{"compound": "cubic Ti4P3", "space_group": "I-43d", "method": "DFT-r2SCAN", "ΔE_f [eV atom⁻¹]": -1.25}
{"compound": "BaIrSi", "space_group": "P4/nmm", "method": "DFT-r2SCAN", "ΔE_f [eV atom⁻¹]": -0.84}
{"compound": "ZnIn6Al2SnN10", "space_group": "P21", "method": "DFT-r2SCAN", "ΔE_f [eV atom⁻¹]": -0.39}
{"compound": "rhombohedral NaLaTi2O6 (sodium lanthanum titanate)", "space_group": "R3", "method": "DFT-r2SCAN", "ΔE_f [eV atom⁻¹]": -3.31}